{"compound": "InGaTeO6", "space_group": "P321", "method": "G0W0 with the Bethe-Salpeter equation (from r2SCAN)", "calculated optical gap by G0W0 and the Bethe-Salpeter equation [eV]": 3.98, "energy of the lowest direct exciton by G0W0 and the Bethe-Salpeter equation [eV]": 4.02, "calculated binding energy of the exciton that the optical gap counts [eV]": 0.22}